DFT results

Crystal  Space group  Method  Surface energy per unit area [J m-2]
CaCoH₃(111) slab  Pm3̄m, no. 221  r2SCAN  1.5